amorphous SiC:H with a hydrogen content of 42 at.% (simulation cell Si<sub>40</sub>C<sub>44</sub>H<sub>60</sub>), reaction Si-Si + CH3OH → Si-OCH3 + H-Si of one molecule with one Si-Si bond, single Si–Si bond (2.39 Å) chosen for a low TS energy, attacked Si with 2 C and 2 Si neighbours, leaving Si with 1 H, 2 C and 1 Si neighbours at angles of 98°, 116° and 116° to the bond / r²SCAN+rVV10 (remark: the glass is a bond-switching model) / zero-point correction to the energy of the molecule beside the bond before it reacts (relative to the free gas and the empty glass): 0.08 eV / zero-point correction to the transition-state energy (relative to the free gas and the empty glass): -0.05 eV / zero-point correction to the reaction energy (from the free gas and the empty glass): 0.04 eV